DFT results

At the DFT (r2SCAN) level, Ag₂BaSi₂ (space group I4/mmm, No. 139) shows a unit-cell parameter a of 4.572 Å, a unit-cell edge length c of 10.42 Å, a theoretical density of 6.241 g/cm^3 and an average nearest-neighbor distance of 2.711 Å.
According to DFT (r2SCAN), C₂N₂Nb₃Ta (space group P-6m2, No. 187) has a unit-cell parameter a of 3.033 Å, a unit-cell edge length c of 10.95 Å, a theoretical density of 9.745 g/cm^3 and an average nearest-neighbor distance of 2.197 Å.
At the DFT (r2SCAN) level, Ag₂Br₂HgI₂ (space group P1, No. 1) shows a unit-cell parameter a of 6.058 Å, a b of 6.362 Å, a unit-cell edge length c of 7.654 Å, a theoretical density of 5.604 g/cm^3, an average nearest-neighbor distance of 2.724 Å and a shortest center-to-vertex distance in the Ag coordination polyhedron of 2.696 Å.
At the DFT (r2SCAN) level, BaCa₃Ge₈ (space group R32, No. 155) shows a unit-cell parameter a of 9.542 Å, a unit-cell edge length c of 11.28 Å, a theoretical density of 4.696 g/cm^3, an average nearest-neighbor distance of 2.713 Å, a shortest center-to-vertex distance in the Ge coordination polyhedron of 2.469 Å and a longest Ge bond length in the first coordination shell of 2.516 Å.